Calculated properties

Formula & Case & Theory & Remark & Result \\
\hline
ferroelectric orthorhombic hafnium dioxide & oxygen self-interstitial ($\mathrm{O_{i}}$), net magnetization 0 μB (q = 0), 1 μB (q = -1) & DFT-r2SCAN & a lower electronic state was found; one charge is never the lowest (negative U); from an extrapolated curve; such barriers missed their lab check, and real ones can be far lower & classical capture barrier from the configuration-coordinate curves (electron capture at charge 0) 0.02 eV; Marcus capture barrier (electron capture at charge 0) 0.00 eV; Marcus capture barrier (hole capture at charge -1) 0.09 eV \\
3C-gallium(III) phosphide & palladium replacing gallium ($\mathrm{Pd_{Ga}}$), net magnetization 2 μB (q = -1), 1 μB (q = -2) & DFT-HSE06 & the spin is unsure; from an extrapolated curve; such barriers missed their lab check, and real ones can be far lower & classical capture barrier from the configuration-coordinate curves (electron capture at charge -1) 0.70 eV; classical capture barrier from the configuration-coordinate curves (hole capture at charge -2) 2.11 eV \\